## tetragonal Ni₃PtY₂Si₄ (space group #115), neutral Pt antisite on the Si site (site 1 of 3), simulation box of 30 atoms
r2SCAN meta-GGA results
density of states within about 0.4 eV of the Fermi level: 0.524 states/eV per atom

## monoclinic LiSbS (space group #11), (010) face, film 19.6 angstroms in thickness
r2SCAN meta-GGA results
work function: 4.3 eV